Simulation summary

Crystal & Symmetry & Theory & Reflectance (450 nm) [%] & Reflectance (550 nm) [%] & Reflectance (633 nm) [%] & Reflectance (650 nm) [%] \\
\hline
ZrIrPtCu & No. 47 & r²SCAN & 62 & 61 & 60 & 60 \\
ScAu$_2$Zn$_3$ & No. 191 & r²SCAN & 48 & 48 & 49 & 52 \\
CaPt$_6$B$_3$ & No. 8 & r²SCAN & 52 & 55 & 60 & 61 \\
La$_4$CuAl$_3$ & No. 123 & r²SCAN & 63 & 61 & 61 & 61 \\
LaPd$_6$Sn$_4$ & No. 187 & r²SCAN & 46 & 52 & 52 & 51 \\
BaPt$_2$Si & No. 62 & r²SCAN & 37 & 47 & 51 & 52 \\
Sr$_2$Zn$_4$Sn$_3$Ge & No. 115 & r²SCAN & 56 & 57 & 51 & 50 \\
Ti3Zn2Ga4 & C2/m & r²SCAN & 43 & 43 & 45 & 46 \\
Mg$_6$Ir$_5$In & No. 65 & r²SCAN & 56 & 65 & 66 & 66 \\
HfTiBi4 & I422 & r²SCAN+rVV10 & 58 & 58 & 58 & 58 \\
Sc$_2$TiCu & No. 123 & r²SCAN & 46 & 54 & 56 & 56 \\
Sc$_2$IrPt$_3$Sn$_4$ & No. 115 & r²SCAN & 50 & 56 & 57 & 57 \\